First-principles data

Q: What does r²SCAN give for HgInAu4Ag2Mg4 in P2/m, No. 10?
A: The volume per atom is 18.3 Å³ per atom.

Q: What does r²SCAN give for CdBe2Se3 in Fdd2, No. 43?
A: The volume per atom is 20.5 Å³ per atom.

Q: What does SevenNet-l3i5+D3(BJ) (machine-learned potential) give for Zr5HfPb2O14 in Pm, No. 6?
A: The volume per atom is 15.0 Å³ per atom.

Q: What does rigid-ion Morse (force field) give for ordered Sn0.5Ge0.5O2 in C2/m, No. 12?
A: The volume per atom is 13.2 Å³ per atom.